With DFT-PBE, we obtain for Tl substituting for Cd in Lu2CdS4 in I41/amd (1 in 4) a substitutional energy of 1.18 eV.

With DFT (LDA), we obtain for Pb_Ga (site 2 of 2) in ordered Ga₀.₆Al₀.₄N in I4̄m2 (1 in 15) (remark: doubtful: it includes the strain energy of another functional's geometry) a substitutional energy of 4.43 eV.